DFT results

monoclinic Ga₃InSe₄ in P2/m, monoclinic, isolated sheet, layer count 2 | r²SCAN-L | theoretical band gap: 1.67 eV
rhombohedral Bi₃SnAu₃ in R3̄, rhombohedral | HSE12s | theoretical band gap: 0.00 eV
Y6NiSiGe in P-6 | optB86b-vdW | theoretical band gap: 0.00 eV
orthorhombic CdZn₃SSe₂Te in Ima2, orthorhombic | GW (G0W0 from PBEsol) | theoretical band gap: 1.28 eV
monoclinic Nb₂ScYO₈ in P2, monoclinic | PBEsol | theoretical band gap: 3.34 eV
La2Pd6B in R-3m, (0001) surface, 20.5 Å film | HSEsol | theoretical band gap: 0.00 eV
tetragonal WSi in P4/nmm, tetragonal | HSE06 | theoretical band gap: 0.00 eV
triclinic BiK₃O₄ in P1̄, triclinic, (010) surface plane, thickness t = 12.3 Å | PBEsol | theoretical band gap: 1.43 eV
V2Ru4GaSi in P42/mmc | PBEsol+DMFT | theoretical band gap: 0.00 eV
tetragonal MgCa₅ in P4/mmm, tetragonal, (110) surface plane, thickness t = 5.6 Å | HSE06 | theoretical band gap: 0.00 eV
tetragonal Ru₂MoSi in P4/mmm, tetragonal | HSE06 | theoretical band gap: 0.00 eV
tetragonal VOF in P4₁2₁2, tetragonal, (100) surface plane, thickness t = 9.2 Å | PBEsol+DMFT | theoretical band gap: 1.21 eV